Q: What does hybrid DFT (HSE06) give for Ba$_{2}$SrSnTe$_{4}$ in Amm2, No. 38?
A: The ΔH$_{mix}$ relative to Ba$_{3}$SnTe$_{4}$ (Pmm2) and Sr$_{3}$SnTe$_{4}$ (Pmm2) is 11.36 meV atom⁻¹.

Task: estimate the PBEsol0 result for Ba3Sr3Sn2Te8 in Pm (remark: doubtful: it includes the strain energy of another functional's geometry).
Answer: ΔH$_{mix}$ relative to Ba$_{3}$SnTe$_{4}$ (Pmm2) and Sr$_{3}$SnTe$_{4}$ (Pmm2) 14.35 meV atom⁻¹